When O on C's site next to Sc on Si's site in 4H-SiC (P63mc) (4H polytype, charge 0, spin 1/2, on the hexagonal site of C and the quasi-cubic site of Si, about C1 symmetry, nucleus: C with 4 Si at 1.86 to 1.89 Å, 1.86 Å from the atom with the most spin, the lower in isotropic coupling's size of 2 such) is calculated with r2SCAN on HSE06 geometries (remark: in a test radical the isotropic part was over 25% off the all-electron value), the A_iso(¹³C) is 26.3 MHz and the dipolar ¹³C hyperfine coupling constant T (A∥ = a_iso + 2T) is 5.35 MHz. When the reaction HI* → H* + I* on Ru(0001) precovered with 6.9 Cl per nm² (1.02 nm² cell) is calculated with optB88-vdW//rev-vdW-DF2 (remark: the same calculation in rev-vdW-DF2 missed its lab check on clean surfaces' barriers; any barrier to entering the layer is left out), the apparent activation energy relative to the gas-phase reactant is -0.09 eV.